Formula & Symmetry & Functional & Remark & Energy of formation [eV/atom] & experiment \\
\hline
tetragonal ordered Sc$_{0.5}$In$_{0.5}$N & P4/mmm, tetragonal & r2SCAN & - & -1.03 & - \\
hexagonal TaNb$_{2}$CN$_{2}$ & P$\bar{6}$m2, hexagonal & LDA & - & -1.32 & - \\
monoclinic ordered Ta$_{0.6}$Nb$_{0.4}$C & C2/m, monoclinic & PBEsol & doubtful: it includes the strain energy of another functional's geometry & -0.66 & - \\
cotunnite-type zirconium dioxide & - & MACE-MPA-0 (machine-learned potential) & - & -3.43 & ZrO2 (baddeleyite, P21/c): formation enthalpy -1100.6 kJ/mol, or -3.8023 eV/atom \\
tetragonal ordered Hf$_{0.25}$Zr$_{0.75}$O$_{2}$ & I$\bar{4}$2m, tetragonal & PBEsol & doubtful: it includes the strain energy of another functional's geometry & -3.56 & - \\
orthorhombic Hf$_{3}$MoN$_{4}$ & Cmmm, orthorhombic & LDA & doubtful: it includes the strain energy of another functional's geometry & -1.83 & - \\
monoclinic InGaO$_{3}$ & C2/m, monoclinic & PBE & doubtful: it includes the strain energy of another functional's geometry & -1.58 & - \\
SrCa6Si & P4/mmm & LDA & - & -0.09 & - \\